{"formula": "the reaction CH3C(CH)CH* → CH3C(C)CH* + H* on Al/Sc-terminated Al3Sc(111)", "xc": "r2SCAN+rVV10//rev-vdW-DF2", "remark": "the same calculation in rev-vdW-DF2 missed its lab check", "reaction barrier measured from the adsorbed reactant [eV]": 1.57}
{"formula": "interstitial H in non-crystalline In-Zn oxide of metal ratio In:Zn = 2:1", "case": "mean over sites, Fermi level at the conduction band minimum, against ½H2", "xc": "DD-PBE0", "remark": "a learned potential made the glass; not checked against measurements", "formation energy of the defect in the +1 charge state [eV]": -0.97}
{"formula": "dissociation of cyclo[C(CH2CH3)(SiCl3)CHCHCHCH]* into cyclo[C(CH2CH3)(SiCl2)CHCHCHCH]* and Cl* on the Ru/Si-terminated (110) slab of CsCl-type RuSi", "xc": "RPBE//rev-vdW-DF2", "remark": "not checked against measurements", "reaction energy for separately adsorbed reactants and products [eV]": -0.59}
{"formula": "S-for-Ti substitution at the (101) twin interface in TiSi2 with the C54 structure", "case": "most stable site, one solute atom per 0.80 nm², with a the shortest axis and c the longest", "xc": "r2SCAN", "shortest S–Si interatomic distance involving the solute [angstrom]": 2.15, "shortest S–Ti interatomic distance involving the solute [angstrom]": 2.62, "net Bader charge of the S solute [e]": -1.47, "V_Voronoi of the S solute [Å^3]": 15.2}
{"formula": "SiMe3(OMe) adsorbed on bare Ru(0001)", "case": "coverage 0.99 per nm², intact", "xc": "rev-vdW-DF2", "remark": "the same calculation in r2SCAN+rVV10 missed its lab check", "ΔE_ads (negative means binding) [eV]": -0.77}
{"formula": "wurtzite GaN with substitutional Be on 12.5% of cations, charge-compensated by N vacancies on 4.17% of the N sublattice", "case": "stress-free, one quasi-random Ga42Be6N46 cell, lowest unconstrained path found for polarization reversal in 48 formula units", "xc": "r2SCAN+rVV10", "remark": "not checked against measurements", "ferroelectric switching energy barrier [meV per formula unit]": 98.6}
{"formula": "amorphous Si3N4 (4.3 NH2 and 4.3 NH per nm²) with MoO2Br2 chemisorbed at a surface N-H site as N-MoO2Br* after loss of HBr", "case": "reaction MoO2Br* + H2 → MoHO2* + HBr, 1.16 nm² cell", "xc": "optB88-vdW//r2SCAN+rVV10", "remark": "not checked against measurements; its edge-sharing tetrahedra may be unusually reactive; one patch of a glass that a learned potential made; the precursor's own reaction is doubtful; the slab has a lower form", "Ea from the adsorbed state [eV]": 1.17, "apparent activation energy relative to the separated reactants [eV]": 1.04, "reaction energy from the separated reactants to the separated products [eV]": 1.45}
{"formula": "PtCl2(CO)2 + Si2H6 → Pt(SiH3)Cl(CO)2 + SiH3Cl (silylation, gas phase)", "xc": "r2SCAN-D4//ωB97X-D3(BJ)", "remark": "not checked against measurements; a far lower saddle may exist", "enthalpy change at 298 K from the separated reactants to the singlet activated complex of step 2 of 2 [kJ/mol]": 19.4}